Simulation summary

According to r2SCAN meta-GGA, OsIrB2 (space group P-6m2) has a volume per atom of 10.5 A^3/atom.
At the HSE06 hybrid DFT level, LiGeP (space group R3m) shows a calculated band-gap energy of 0.74 eV.
According to r2SCAN meta-GGA, Sr2SiS4 (space group P2_1) has a D_calc of 3.18 g/cm^3 and a cohesive energy per atom of 4.69 eV/atom. When Sr2SiS4 (monoclinic, P21/m) is measured, the density is 3.18 g/cm³ (direct density measurement).
At the r2SCAN+rVV10 level, RbAlSb2 (space group P4_2/ncm) shows a D_calc of 4.13 g/cm^3, a signed distance to the hull of all other phases (positive above) of 15 meV atom⁻¹ and a cohesive energy per atom of 2.95 eV/atom.